β-Si3N4 (space group P63/m), P on Si's site next to P on Si's site, net spin 1 μB at charge +1 and 0 μB at charge 0, in a metastable form at charge +1
functional: hybrid DFT (HSE06)
remark: it has rearranged away from the named sites; one charge is never the lowest (negative U); from an extrapolated curve; such barriers missed their lab check, and real ones can be far lower
classical capture barrier from the configuration-coordinate curves (electron capture at charge +1): 1.05 eV

c-silicon, nickel interstitial neighboring a substitutional sulfur dopant (Ni_i–S_Si), charge +1, spin 1/2, about C1 symmetry, nucleus: S with 1 Ni at 2.22 Å and 3 Si at 2.29 to 2.49 Å, part of the defect, 2.22 Å from the atom with the most spin
functional: r2SCAN on HSE06 geometries
remark: the isotropic part lacks core polarization
isotropic ³³S hyperfine coupling a: 177 MHz
axial ³³S hyperfine coupling b (A∥ = a + 2b): 3.37 MHz

cobalt disilicide (space group Fm-3m), cleavage through a sheet of Al on Si sites in the (111) plane, CaF2-type structure, Al areal density 2.05 nm⁻² or 1 per 4 in-plane primitive cells, neutral supercell, cut between layers spaced 1.53 Å, Si outermost on both faces
functional: RPBE on rescaled r2SCAN geometries
remark: not checked against measurements
change in the relaxed work of separation per Al atom (its segregation energy from the crystal to the new surface, negative if it embrittles): 0.19 eV
relative change in the relaxed work of separation (from the pure crystal's): 2.3 %
relaxed work of separation (both faces together): 2.69 J/m²

interstitial O in amorphous In-Ga-Zn oxide (In:Ga:Zn = 2:1:2), at a site where it rests at charge 0 as a peroxide ion, with O bonded to Zn at 1.99 Å, Zn at 2.05 Å, and O bonded to Ga at 2.10 Å, In at 2.24 Å, Zn at 2.25 Å
functional: hybrid DFT (HSE06)
remark: a learned potential made the glass; not checked against measurements, and a related check on crystals missed; one site in one model
transition level above valence band (0/-2): 1.39 eV